crystal  space group  theory  remark  result
Ag3TaS3Te  R3m  rev-vdW-DF2  -  electron effective mass 0.49 m_e
Ag2PbSnCl6  R3  PBEsol  -  low-frequency dielectric constant 20.8
Li2Sr2BrCl5  P1  r2SCAN  without LO-TO splitting  highest-frequency Γ mode without LO–TO splitting 272 cm-1
ordered W0.5Mo2.5Pt  P-4m2  PET-OMat-S (machine-learned potential)  -  formation enthalpy -0.10 eV atom⁻¹